- Ba2CuO3 [Immm], -0.5% uniaxial strain along [001]: PET-MAD-S 1.6 (machine-learned potential) (remark: without LO-TO splitting) highest optical phonon frequency at Γ 466 cm^-1
- Mg2Cd4S3Se3 [P3m1], -1% biaxial strain in the (0001) plane: DFT-PBEsol (remark: without LO-TO splitting) highest optical phonon frequency at Γ 364 cm^-1